Calculated properties

Within PBEsol, cobalt aluminide (Pm3̄m) (isotropic in-plane tensile strain, (111) orientation, out-of-plane lattice spacing optimized) is found to have a mean in-plane true stress σ_∥ (biaxial ε = 0.8%) of 3.44 GPa, a mean in-plane true stress σ_∥ (biaxial ε = 2%) of 8.21 GPa, a mean in-plane true stress σ_∥ (biaxial ε = 4%) of 15.1 GPa, a mean in-plane true stress σ_∥ (biaxial ε = 6%) of 20.7 GPa, a mean in-plane true stress σ_∥ (biaxial ε = 8%) of 25.3 GPa and a mean in-plane true stress σ_∥ (biaxial ε = 10%) of 28.8 GPa. Within PBEsol, zirconium nitride (Fm3̄m) (isotropic in-plane tensile strain, (110) orientation, out-of-plane lattice spacing optimized) (remark: past the first instability in r2SCAN) is found to have a mean in-plane true stress σ_∥ (biaxial ε = 22%) of 51.8 GPa, a mean in-plane true stress σ_∥ (biaxial ε = 24%) of 52.1 GPa, a mean in-plane true stress σ_∥ (biaxial ε = 26%) of 51.9 GPa and a mean in-plane true stress σ_∥ (biaxial ε = 28%) of 50.9 GPa. Within RPBE, GaSb (F-43m) (in biaxial tension in (111), equal strains in the plane, free along its normal) is found to have a mean in-plane true stress σ_∥ (biaxial ε = 24%) of 6.80 GPa. Within r2SCAN, ruthenium (Fm3̄m) (isotropic in-plane tensile strain, (100) orientation, out-of-plane lattice spacing optimized) (remark: run without spin, though a magnetic state lies lower at the highest stress; past the first instability in r2SCAN) is found to have a mean in-plane true stress σ_∥ (biaxial ε = 6%) of 25.4 GPa, a mean in-plane true stress σ_∥ (biaxial ε = 8%) of 30.9 GPa, a mean in-plane true stress σ_∥ (biaxial ε = 10%) of 34.2 GPa, a mean in-plane true stress σ_∥ (biaxial ε = 11.3%) of 35.0 GPa, a mean in-plane true stress σ_∥ (biaxial ε = 12%) of 34.9 GPa and a mean in-plane true stress σ_∥ (biaxial ε = 12.5%) of 34.2 GPa.